r2SCAN run on beta-tin finished: in-plane ρλ product = 8.310 10⁻¹⁶ Ω m², ρλ along the c-axis = 9.193 10⁻¹⁶ Ω m²
PBE run on copper (Cu), uniaxially strained by +3% along [111] finished: in-plane ρλ product = 6.797 10⁻¹⁶ Ω m², ρλ along the c-axis = 6.897 10⁻¹⁶ Ω m², E_strained − E_unstrained = 6.330 meV atom⁻¹, applied uniaxial stress (σ > 0 for tension) = 5.705 GPa
PBEsol run on trigonal Hf2ZrCN2 (P3m1, no. 156) finished: in-plane ρλ product = 8.665 10⁻¹⁶ Ω m², ρλ along the c-axis = 10.43 10⁻¹⁶ Ω m², Poisson's ratio from the Hill-averaged bulk and shear moduli = 0.219, longitudinal wave speed cL in a polycrystal = 6.653 km/s, transverse acoustic velocity vT in polycrystalline form = 3.989 km/s, Debye temperature (elastic) = 576.1 K
PBEsol run on Ca2N (R-3m) finished: in-plane ρλ product = 21.91 10⁻¹⁶ Ω m², ρλ along the c-axis = 249.2 10⁻¹⁶ Ω m²